{"formula": "Ru", "sg": "#194", "case": "decohesion at a (0001) layer of nickel atoms substituting for ruthenium, 1 Ni per 4 primitive in-plane unit cells (planar density 3.95 × 10¹⁴ cm⁻²), electrically neutral cell, fracture plane between layers initially 2.13 Å apart", "xc": "r2SCAN+rVV10 on r2SCAN geometries", "remark": "not checked against measurements", "relaxed W_sep (total for the two surfaces) [J/m²]": 6.18}
{"formula": "the reaction CH3N(CH3)CH2CH2NCH2* → CH3N(CH3)CH2CH2N* + CH2* on Co/Si-terminated CoSi2(110)", "xc": "rev-vdW-DF2", "length of the breaking C-N bond in the transition state [Å]": 2.07, "TS imaginary mode frequency with a frozen slab (absolute value) [cm⁻¹]": 329, "q_Bader(ads) at the TS [e]": -1.46, "ZPE correction to the forward barrier [eV]": -0.09}
{"formula": "reaction Pt(CO)* → Pt* + CO* on Si-terminated PtSi(011) (axes b < a < c) precovered with 12.7 Pt per nm²", "case": "slab cell with a surface area of 1.58 nm²", "xc": "harmonic transition-state theory on RPBE//rev-vdW-DF2", "remark": "the surface itself rearranges; the layer rearranges into a lower form than its reference; the layer has a lower arrangement that the search missed; the barrier may be too high, as the path starts above the reactants' lowest state; counts from the reactant's rearranged layer; the top may be too high, as its layer is in a higher form than the reactant's; the layer is metastable", "log10(k1/s⁻¹), forward step, T = 200 °C": 3.8, "log10(k1/s⁻¹), forward step, T = 300 °C": 5.3, "log10(k1/s⁻¹), forward step, T = 400 °C": 6.4}
{"formula": "adsorbed Ir(C2H4)2(acac) on iridium (111) carrying 5.0 C2H5/nm²", "case": "1.61 nm² cell, acac: acetylacetonate", "xc": "RPBE//rev-vdW-DF2", "remark": "the same calculation in rev-vdW-DF2 missed its lab check on clean surfaces", "binding energy to the surface (negative if bound) [eV]": 0.47}
{"formula": "wurtzite AlN", "sg": "P63mc", "case": "Y on Al's site next to Zr on Al's site, charge 0, spin 1/2, about Cs symmetry, nucleus: Zr with 5 N at 2.05 to 2.72 Å, part of the defect and with the most spin", "xc": "HSE", "remark": "hardly checked against measurements for such a metal; much of the isotropic part may be the PAW potential's error; the isotropic part is numerically unsure by about 3 MHz; the orbital term is left out, and may be large; the isotropic part lacks core polarization", "a_iso(⁹¹Zr) [MHz]": 60.5}
{"formula": "initially clean InP(110) after adsorption of 5.4 Cl atoms per nm²", "case": "1.47 nm² slab cell", "xc": "r2SCAN+rVV10", "remark": "a rebuilt layer, which a real surface needn't reach; from a provisional projection", "mean ICOHP per surviving In–P back bond on the modified surface (lifted surface In bonded to 2 of the added Cl atoms) [eV]": -4.02}
{"formula": "the reaction SiH3Cl* → SiH2Cl* + H* on Co/Si-terminated CoSi(100) precovered with 3.4 CH2CHCH2 per nm²", "case": "1.17 nm² cell", "xc": "harmonic transition-state theory on RPBE//rev-vdW-DF2", "remark": "the layer rearranges into a higher form than its reference, and a lower one may exist; it may split as it lands; the reactant is unbound in this method, so this means little", "log10(k1/s⁻¹), forward step, T = 200 °C": 11.4, "log10(k1/s⁻¹), forward step, T = 300 °C": 11.7, "log10(k1/s⁻¹), forward step, T = 400 °C": 11.9}
{"formula": "the aqueous equilibrium [Hf(C2H3O2)(OH)5]²⁻ + C2H4O2 ⇌ [Hf(C2H3O2)2(OH)4]²⁻ + H2O", "case": "ligand, in any protonation state: acetate", "xc": "ωB97M-V/C-PCM//B3LYP-D4 with no outer waters", "remark": "not checked against measurements, and ωB97M-V/SMD's mean absolute error on binding constants is 9.3 log units", "base-10 logarithm of the equilibrium constant at 25 °C": 5.8}
{"formula": "the product complex of the gas-phase ligand exchange AlHCl2 + AlH3 → AlH2Cl + AlH2Cl", "case": "singlet", "xc": "ωB97X-D3(BJ)", "Al-Cl bond length (bond that breaks during the reaction) [Å]": 3.91, "Al-Cl MBO (bond broken on reaction)": 0.02, "Al-H bond length (bond that breaks during the reaction) [Å]": 1.73, "Al-H MBO (bond broken on reaction)": 0.47, "Al–H distance (bond formed in the reaction) [Å]": 1.73, "bond order (Mayer) of the Al–H bond formed on going from reactants to products": 0.47}
{"formula": "α-Al2O3", "sg": "#167", "case": "Ru atom occupying an Al lattice site, charge -2, spin 1/2, about C1 symmetry, nucleus: O with 3 Al at 1.79 to 1.95 Å and 1 Ru at 2.14 Å, 2.14 Å from the atom with the most spin, mean of 2 alike", "xc": "HSE", "remark": "this charge is never the stable one", "atomic p spin population ρp (PAW sphere) [electrons]": 0.002}
{"formula": "clean GaAs(110)", "case": "reaction Bi(CH3)3(g) → Bi(CH3)2* + CH3* (dissociative adsorption; Bi(CH3)2 goes to the As atom and CH3 to the Ga atom) at two bonded surface atoms (bare Ga and bare As), 1.35 nm² cell", "xc": "rev-vdW-DF2//r2SCAN+rVV10", "remark": "not checked against measurements", "adsorption energy before reaction (negative if bound) [eV]": -0.72, "energy of the product relative to the separated reactants [eV]": -1.36}
{"formula": "AlSb", "sg": "F-43m", "case": "Ge on Al's site at the Sb core of the 90° Shockley partial, Burgers vector 1/6⟨112⟩, line along ⟨110⟩, glide plane (111), core structure: glide set, with the double-period reconstruction, one defect per 17.5 Å of line", "xc": "r²SCAN", "remark": "not checked against measurements", "Fermi level above the bulk VBM at which the defect in the bulk changes between charge states +1 and 0 [eV]": 0.94, "Fermi level above the bulk VBM at which the defect in the bulk changes between charge states 0 and -1 [eV]": 1.29}